MACE-MPA-0 (machine-learned potential) gives orthorhombic AgCuCa (Imma, no. 74) a lowest zone-center optical phonon frequency (negative if imaginary) of 66.34 1/cm.
DFT (PBEsol) predicts that cubic InCoIrSc (F-43m, no. 216) has a lowest zone-center optical phonon frequency (negative if imaginary) of 160.6 1/cm.
DFT (PBEsol) predicts that monoclinic ordered Nb₀.₄Ta₀.₆ (C2/m, no. 12) has a bulk modulus K of 198 GPa.
optB88-vdW predicts that tetragonal ordered Ga₀.₅Al₀.₅N (P4/mmm, no. 123) (at 12 GPa) has a theoretical bandgap of 0.89 eV.
hybrid DFT (HSE06) predicts that ZnGaAlO4 (I-4) has a volumetric mass density of 4.286 g/cc, a nearest-neighbor distance averaged over all atoms of 1.811 angstrom, a lattice constant a of 4.495 angstrom, a cell parameter along the c axis of 8.669 angstrom and a mean O–neighbor distance (3 nearest neighbors) of 1.866 angstrom.
DFT (PBEsol) predicts that Cd6S2TeSe3 (Cm) has an E_f of -0.54 eV per atom.
DFT (PBEsol) predicts that Y3Sb2Te (P-3m1) has a bulk modulus K of 65 GPa.
WC predicts that tetragonal Ti₂WTa₂ (I4mm, no. 107) has a theoretical bandgap of 0.00 eV.
AM05 gives Mn2As (P4/nmm) an electronic density of states near the Fermi level (within about 0.2 eV) of 0.652 states/eV per atom, a spin polarization P close to the Fermi level of -28.61 % and a maximum atom-resolved spin moment of 2.847 μB. When Mn2As (P4/nmm) is measured, the ordered moment is 3.7 μB (Cu2Sb (C38) type, for Mn, 298 K, A site, neutron diffraction).
DFT (PBEsol) predicts that tetragonal CoFe₂Ge (P4/mmm, no. 123) has an E_f of -0.13 eV per atom.
SevenNet-l3i5 (machine-learned potential) gives monoclinic WTa₂Ti (C2, no. 5) a volume per atom of 17.3 Å³ per atom.
r²SCAN+rVV10 gives hexagonal ZnLaSi (P-6m2, no. 187) (+2% biaxial strain in the (0001) plane) an electronic density of states near the Fermi level (within about 0.2 eV) of 0.635 states/eV per atom, an average Fermi velocity of 3.576 10⁵ m/s, an E(ε) − E(0) of 10.80 meV atom⁻¹ and an average in-plane normal stress (+ tensile, − compressive) of 3.682 GPa.